Simulation summary

## amorphous InGaZnO4 (a-InGaZnO4), Zn atom (neighbours O at 1.90, 1.99, 1.99 and 2.00 Å; nearest metal Ga at 3.15 Å; 2.29 Å from the defect) at interstitial H (charge +1; as a hydroxyl; nearest metals Zn at 2.3 Å, Zn at 2.3 Å, Zn at 2.6 Å, Zn at 2.6 Å and In at 2.8 Å)
LAK on r2SCAN geometries results
remark: such values missed their lab check; a learned potential made the glass
quadrupole coupling C_Q of ⁶⁷Zn: 28.0 MHz
field-gradient asymmetry η: 0.69

## amorphous InZnO_x (In/Zn = 1/3), Zn atom (bonded to 4 O at 1.97 to 2.01 Å), pristine, quenched model 2
r2SCAN with semicore states results
remark: such values missed their lab check; a learned potential made the glass
quadrupole coupling C_Q of ⁶⁷Zn: 12.5 MHz